In3GaN4 in P3m1, #156, C incorporated on the N sublattice (site 2 of 4), sublattice concentration 1/16 by DFT-PBEsol -> substitution energy E_sub 3.19 eV
Ge2SiC in P3m1, (11-20) surface, 9.0 Å film by DFT-PBE (remark: doubtful) -> DOS within ~0.2 eV of EF 0.087 states/eV per atom
VNiSi in F-43m by DFT-PBEsol -> length of lattice vector a 5.421 angstrom, density 5.742 g cm⁻³, mean nearest-neighbor separation 2.347 angstrom, minimum interatomic distance 2.347 angstrom
Sc2Pb, film, in (10-10) orientation,, ca. 9 Å thick, outermost scandium exchanged for hafnium by DFT-PBEsol -> DOS within ~0.2 eV of EF 1.593 states/eV per atom